| crystal | symmetry | case | theory | remark | result |
|---|---|---|---|---|---|
| SnSiO4 | Cmmm | pressurized to 5 GPa | rigid-ion Morse (force field) | - | mean atomic volume 9.9 Å3/atom |
| B20 CoGe | P213 | - | PET-MAD-S 1.6 (machine-learned potential) | without LO-TO splitting | maximum zone-center phonon frequency (no LO-TO splitting) 294 cm-1 |